First-principles data

HSE06 on r2SCAN geometries predicts that an O atom (bonded to 3 In and 1 Ga; 3.16 Å from the defect) at interstitial H (charge -1; as a hydroxyl; nearest metals Ga at 2.4 Å, Zn at 2.7 Å, In at 2.7 Å, Ga at 2.9 Å and Ga at 3.0 Å) in amorphous InGaZnO4 (remark: such values missed their lab check; a learned potential made the glass; metals trap two of the electrons, and in HSE06 such forms are almost never as stable as charge +1; includes a lasting rearrangement of the glass) has a ¹⁷O C_Q of 1.80 MHz.